DFT results

formula & case & method & remark & quadrupole coupling C_Q of ¹⁷O [MHz] \\
\hline
non-crystalline InGaZnO₄ & O atom (bonded to 1 In, 1 Ga and 1 Zn; 3.02 Å from the defect) at an O vacancy (charge 0; the missing O was bonded to 1 In and 3 Zn; nearest metals Zn at 1.7 Å, Zn at 1.9 Å, In at 2.0 Å, Zn at 2.5 Å and Ga at 3.5 Å) & LAK on r²SCAN geometries & such values missed their lab check; a learned potential made the glass; it may ionize in a larger cell; the sign means little, as η is near 1 & 4.96 \\